Computed values

- V2ReMoS8 (Pmm2), neutral S vacancy (next to 2 Mo and 1 V), 24-atom cell: vdW-DF-cx electronic density of states near the Fermi level (within about 0.4 eV) 0.297 states/eV per atom, total spin moment per cell 0.006 μ_B, largest local spin magnetic moment μ_spin 0.004 μ_B
- TiMoCu (P4/nmm, #129), neutral Mo on the Cu site (MoCu), calculated in a cell of 24 atoms: DFT (LDA) electronic density of states near the Fermi level (within about 0.4 eV) 0.667 states/eV per atom
- L21 MnFe2Si: r2SCAN-L electronic density of states near the Fermi level (within about 0.4 eV) 0.767 states/eV per atom, spin polarisation near the Fermi level 86.82 %, largest local spin magnetic moment μ_spin 2.468 μ_B
- Pd6Cu5Ge (Immm), neutral Cu vacancy (next to 8 Pd), 24-atom cell: DFT-PBEsol electronic density of states near the Fermi level (within about 0.4 eV) 0.312 states/eV per atom
- Ba3Nb4O12 (Im-3m, #229), neutral interstitial H atom (H_i), calculated in a cell of 38 atoms: HSE12 (remark: doubtful: the k-mesh, or the interpolation on it, may be too coarse) electronic density of states near the Fermi level (within about 0.4 eV) 0.166 states/eV per atom
- La2Co3PtAs4 (P-4m2, #115), neutral As vacancy (VAs) (site 3 of 3), calculated in a cell of 30 atoms: DFT-PBEsol electronic density of states near the Fermi level (within about 0.4 eV) 0.674 states/eV per atom, spin polarisation near the Fermi level -9.38 %, total spin moment per cell 3.361 μ_B, largest local spin magnetic moment μ_spin 1.066 μ_B
- FeRhS4 (P21/c), neutral S vacancy (next to 2 Fe, 1 Rh and 1 S), 24-atom cell: DFT-PBEsol electronic density of states near the Fermi level (within about 0.4 eV) 0.395 states/eV per atom
- Ga2Al3N3P2 (R3m, #160), In substituting for Al (InAl) (next to 1 N), site fraction 1/12: optB88-vdW electronic density of states near the Fermi level (within about 0.4 eV) 0.083 states/eV per atom
- V6MnIn (Pm-3, #200), neutral In on the Mn site (In_Mn), calculated in a cell of 32 atoms: DFT-PBEsol electronic density of states near the Fermi level (within about 0.4 eV) 1.034 states/eV per atom
- MgTaPd6 (P4/mmm, #123): DFT-PBEsol electronic density of states near the Fermi level (within about 0.4 eV) 0.541 states/eV per atom
- TiSn2PtSe8 (P1), neutral Se vacancy (site 3 of 8), 24-atom cell: rVV10 electronic density of states near the Fermi level (within about 0.4 eV) 0.313 states/eV per atom
- BaPtIn5 (P4/mmm, #123), neutral Ba vacancy (VBa), calculated in a cell of 28 atoms: DFT-HSE06 electronic density of states near the Fermi level (within about 0.4 eV) 0.343 states/eV per atom